monoclinic ZrSnS4 (space group #10) by HSE06 -> theoretical direct band gap 1.47 eV
orthorhombic Sb(NH2)S (space group #71) by HSE06+D3 -> theoretical direct band gap 0.80 eV, density ρ 4.01 g/cc
triclinic Li2Bi2SiTe5 (space group #1) by HSE06 -> theoretical direct band gap 0.55 eV
cubic Cs2NiH6 (space group #225) by HSE06 -> theoretical direct band gap 4.46 eV
KAsO2 (space group Ama2) by HSE06 -> theoretical direct band gap 5.32 eV, density ρ 3.31 g/cc, energy above the convex hull of competing phases 62 meV/atom
mackinawite (FeS) (space group P4/nmm) by HSE06 -> theoretical direct band gap 1.97 eV; vs experiment: FeS (P-62c): band gap = 0.1 eV (p-type)
monoclinic LiWO3(OH)·H2O (space group #4) by HSE06 -> theoretical direct band gap 3.74 eV
cubic PaFeSb (space group #216) by r2SCAN -> theoretical direct band gap 0.33 eV
monoclinic AgSCN (space group #12) by HSE06 -> theoretical direct band gap 3.80 eV
cubic Cs2LiBiBr6 (space group #225) by HSE06 -> theoretical direct band gap 4.12 eV
rhombohedral CsAc2CuSeS3 (space group #160) by HSE06 -> theoretical direct band gap 2.58 eV
monoclinic RbTl2In2Br5 (space group #3) by HSE06 -> theoretical direct band gap 2.68 eV
trigonal Mg2ZnF6 (space group #150) by HSE06 -> theoretical direct band gap 8.08 eV
ZnIn2SeS3 (space group P21/m) by r2SCAN -> theoretical direct band gap 1.59 eV
Rb2TlIBr2 (space group P-3m1) by PBEsol -> theoretical direct band gap 3.03 eV
orthorhombic NaBO2 (space group #36) by HSE06 -> theoretical direct band gap 6.12 eV